Calculated properties

La6SeSO6 [No. 146] was studied in B3LYP (remark: doubtful: it includes the strain energy of another functional's geometry), where its energy of mixing from La3SO3 and La3SeO3 in the R-3 structure equals 2.723 meV/atom.